{"compound": "hexagonal iron boride FeB₂", "space_group": "P6/mmm", "method": "DFT-PBEsol", "DOS within ~0.2 eV of EF [states/eV per atom]": 0.649, "mean carrier speed at the Fermi energy [10⁵ m/s]": 3.367, "spin polarization near the Fermi level [%]": -47.07, "maximum atom-resolved spin moment [μB]": 0.604}
{"compound": "ZrMoS5", "space_group": "I4mm", "system": "at 2 GPa", "method": "DFT-PBEsol", "average volume per atom [Å^3/atom]": 33.2}
{"compound": "Pb3Ti2SnO9", "space_group": "Pm", "system": "+2.25% biaxial strain in the (001) plane, other dimensions held", "method": "DFT-PBEsol", "remark": "doubtful", "electron band mass [m₀]": 4.62}
{"compound": "tetragonal In₂PAs", "space_group": "P4̄m2", "method": "DFT-PBE", "energy difference ΔE with respect to the Pca21 phase [meV atom⁻¹]": -118.5}